Q: What does HSE06 give for As on O's site in α-Al2O3 in R-3c (charge 0, spin 1/2, about C2 symmetry, nucleus: Al with 5 O at 1.78 to 2.18 Å, 2.28 Å from the atom with the most spin, mean of 2 alike)?
A: The e²qQ/h of ²⁷Al is -12.9 MHz, the electric field gradient asymmetry parameter is 0.26, the atomic spin population (Voronoi partitioning) is 0.047 electrons, the s-orbital spin population in the atom's PAW sphere is 0.008 electrons, the p contribution to the site's PAW-sphere spin magnetisation is 0.013 electrons and the d-projected spin magnetization within the atom's PAW sphere is 0.006 electrons.